Calculated properties

amorphous In0.6Si0.4O1.7/GaN insulator-semiconductor interface by dielectric-dependent PBE0 (remark: a learned potential made the glass) → calculated insulator band gap 4.581 eV
amorphous Si0.8P0.2O2.1/GaAs insulator-semiconductor interface by dielectric-dependent PBE0 (remark: a learned potential made the glass; this method failed its lab check) → calculated insulator band gap 9.227 eV
amorphous HfSiO4/1L WSe2 insulator-semiconductor interface by dielectric-dependent PBE0 (remark: a learned potential made the glass; this method failed its lab check) → calculated insulator band gap 7.560 eV
amorphous Hf0.7Dy0.3O1.85/4H-SiC insulator-semiconductor interface by dielectric-dependent PBE0 (remark: a learned potential made the glass; 4f levels left out) → calculated insulator band gap 6.099 eV
amorphous Si0.6Be0.4O1.6/4H-SiC insulator-semiconductor interface by dielectric-dependent PBE0 (remark: a learned potential made the glass) → calculated insulator band gap 9.267 eV
amorphous Si0.6La0.4O1.8/GaN insulator-semiconductor interface by dielectric-dependent PBE0 (remark: a learned potential made the glass) → calculated insulator band gap 7.354 eV
amorphous Al0.6Ta0.4O1.63N0.18/1L MoTe2 insulator-semiconductor interface by dielectric-dependent PBE0 (remark: a learned potential made the glass; this method failed its lab check) → calculated insulator band gap 5.428 eV
amorphous Ta0.6Y0.4O2.1 on 4H-SiC by dielectric-dependent PBE0 (remark: a learned potential made the glass) → calculated insulator band gap 5.758 eV
amorphous Y0.9La0.1O1.5/Si insulator-semiconductor interface by dielectric-dependent PBE0 (remark: a learned potential made the glass; this method failed its lab check) → calculated insulator band gap 5.562 eV
amorphous Zr0.8Si0.2O2/InP insulator-semiconductor interface by dielectric-dependent PBE0 (remark: a learned potential made the glass; this method failed its lab check) → calculated insulator band gap 6.100 eV
amorphous Al0.8Ta0.2O1.7 on 4H-SiC by dielectric-dependent PBE0 (remark: a learned potential made the glass) → calculated insulator band gap 7.095 eV
amorphous Hf0.6Si0.4O1.45N0.36/InAlAs2 insulator-semiconductor interface by dielectric-dependent PBE0 (remark: a learned potential made the glass; this method failed its lab check) → calculated insulator band gap 5.734 eV
amorphous HfMgO3/GaN insulator-semiconductor interface by dielectric-dependent PBE0 (remark: a learned potential made the glass) → calculated insulator band gap 6.168 eV
amorphous Hf0.9Al0.1O1.95/GaN insulator-semiconductor interface by dielectric-dependent PBE0 (remark: a learned potential made the glass) → calculated insulator band gap 6.068 eV
amorphous Ho2O3 on GaN by dielectric-dependent PBE0 (remark: a learned potential made the glass; 4f levels left out) → calculated insulator band gap 5.244 eV
amorphous Al0.9Ta0.1O1.6 on monolayer MoS2 by dielectric-dependent PBE0 (remark: a learned potential made the glass; this method failed its lab check) → calculated insulator band gap 7.155 eV
amorphous Zr0.8Sc0.2O1.9/GaN insulator-semiconductor interface by dielectric-dependent PBE0 (remark: a learned potential made the glass) → calculated insulator band gap 5.724 eV
amorphous La0.6Si0.4O1.7/GaN insulator-semiconductor interface by dielectric-dependent PBE0 (remark: a learned potential made the glass) → calculated insulator band gap 6.510 eV
amorphous Ca0.8La0.2O1.1/Si insulator-semiconductor interface by dielectric-dependent PBE0 (remark: a learned potential made the glass; this method failed its lab check) → calculated insulator band gap 4.676 eV
amorphous La0.7Al0.3O1.5/GaN insulator-semiconductor interface by dielectric-dependent PBE0 (remark: a learned potential made the glass) → calculated insulator band gap 5.507 eV
amorphous B0.8Ca0.2O1.4/4H-SiC insulator-semiconductor interface by dielectric-dependent PBE0 (remark: a learned potential made the glass) → calculated insulator band gap 8.626 eV
amorphous Ga0.8Zr0.2O1.6/4H-SiC insulator-semiconductor interface by dielectric-dependent PBE0 (remark: a learned potential made the glass) → calculated insulator band gap 5.126 eV
amorphous Nb0.9B0.1O1.75N0.44/GaN insulator-semiconductor interface by dielectric-dependent PBE0 (remark: a learned potential made the glass) → calculated insulator band gap 3.988 eV
amorphous Ga0.7Ba0.3O1.35/4H-SiC insulator-semiconductor interface by dielectric-dependent PBE0 (remark: a learned potential made the glass) → calculated insulator band gap 5.065 eV